Calculated properties

Cu/Re(2 ML)/Ru(0001) (single adatom, pseudomorphic film) by r2SCAN+rVV10 (remark: the added element's arrangement is assumed) => minimum adatom–Re distance in the ground-state adsorption geometry 2.54 angstrom, Δz from the clean surface's topmost atom, at the most stable binding site 2.01 angstrom, Bader charge in the ground-state adsorption site 0.01 e, adatom local spin magnetic moment, magnitude, by Hirshfeld analysis at the energetically most favorable site 0.00 μ_B, E(hcp) − E(fcc) -0.075 eV